TiCo4Be3 [P4/mmm], element: Co by r²SCAN, harmonic => r2SCAN rms vibrational amplitude of Co per Cartesian direction at 298 K 0.06 Å